First-principles data

DFT-HSE06 gives NbSnS3Se (Pm) an average DOS within approximately ±0.4 eV of the Fermi level of 0.272 states/eV per atom. MS-PBEl predicts that V2TiMoO8 (Cmm2) has an average DOS within approximately ±0.4 eV of the Fermi level of 0.298 states/eV per atom, a DOS spin polarization near EF of 89.30 % and a highest spin magnetic moment among all atomic sites of 1.531 Bohr magnetons. r²SCAN+rVV10 predicts that a neutral W-on-As antisite (8-fold site) in WAs2 (C2/m) (36-atom cell) has an average DOS within approximately ±0.4 eV of the Fermi level of 0.433 states/eV per atom. r²SCAN+SOC gives Pb incorporated on the Al sublattice (Pb_{Al}) (site 2 of 6) in AgCu3Al6 (P3m1) (1-in-18 replacement) an average DOS within approximately ±0.4 eV of the Fermi level of 0.275 states/eV per atom.